{"formula": "Zn₄MnBe₈", "sg": "#139", "xc": "DFT-PBE", "net magnetization [μB/atom]": 0.19}
{"formula": "CuSnO2", "sg": "P4mm", "case": "-3% uniaxial strain along [100]", "xc": "PBE+D3(BJ)", "c lattice constant [Å]": 4.113, "mass per unit volume [g/cc]": 5.916, "mean nearest-neighbour (NN) spacing [Å]": 2.013, "shortest Sn–X distance (X in the first shell) [Å]": 2.240, "maximum first-shell Sn–neighbour separation r_max [Å]": 2.269, "mean strain normal to the load axis [%]": 1.475}
{"formula": "gamma-Ge₃N₄", "xc": "DFT (LDA)", "atomic volume [Å^3/atom]": 10.0}
{"formula": "SiSn", "sg": "P3m1", "xc": "DFT-PBEsol", "Debye temperature from elastic wave velocities [K]": 319.8}
{"formula": "PtHgAs₂", "sg": "#160", "xc": "DFT-PBE", "density of states within about 0.2 eV of the Fermi energy [states/eV per atom]": 0.532, "Fermi-surface average of vF [10⁵ m/s]": 6.080}
{"formula": "CoCr₂B₂", "sg": "#62", "xc": "DFT-PBE", "a [Å]": 5.281, "length of lattice vector b [Å]": 3.117, "c lattice constant [Å]": 11.14}
{"formula": "BiTeCl", "case": "atomically thin sheet, +1.6% uniaxial strain along the shortest lattice vector, other dimensions fixed", "xc": "DFT-PBE", "remark": "doubtful", "CBM depth below vacuum [eV]": 4.07}
{"formula": "HfMgSi", "sg": "#194", "xc": "WC", "atomic volume [Å^3/atom]": 17.6}
{"formula": "YLaSi2O7", "sg": "C2", "xc": "MACE-MPA-0 (machine-learned potential)", "ΔEf [eV/atom]": -3.38}
{"formula": "ordered Sn₀.₂₅Ge₀.₇₅S", "sg": "#6", "xc": "DFT-r2SCAN", "remark": "doubtful: it includes the strain energy of another functional's geometry", "ΔEf [eV/atom]": -0.30}
{"formula": "L10 PdFe", "sg": "#123", "case": "treated as non-magnetic", "xc": "WC", "density of states within about 0.4 eV of the Fermi energy [states/eV per atom]": 2.204}
{"formula": "ordered Hf₀.₄Ti₀.₆C", "sg": "#166", "xc": "PET-MAD-S 1.6 (machine-learned potential)", "C44 [GPa]": 182.9, "Poisson's ratio (Hill)": 0.188, "isotropic aggregate VP [km/s]": 7.454, "transverse sound velocity vt of the polycrystalline aggregate [km/s]": 4.621, "Debye temperature from elastic wave velocities [K]": 678.9}